We ran PBEsol on rescaled r²SCAN geometries on the Zr_Cu–F_Cu defect pair in cubic Cu [Fm-3m] (108-site cell, d_pair = 2.05 Å, site-to-site distance 2.53 Å, 4 host neighbors in common) (remark: the same calculation in r2SCAN missed its lab check on indium's pairs in Cu and Ag; the interaction reaches far, so further shells and periodic images may matter) and found that its Eb (positive if bound) is 0.946 eV.
We ran RPBE on rescaled r²SCAN geometries on a pair of substitutional manganese atoms on the Ru sublattice of hexagonal Ru [P6_3/mmc] (96-site supercell, 5.05 Å apart, on lattice sites 5.06 Å apart, sharing 1 host neighbour, antiparallel moments) (remark: the same calculation in r2SCAN missed its lab check on indium's pairs in Cu and Ag; the functionals find different magnetic states) and found that its Eb (positive if bound) is 0.026 eV.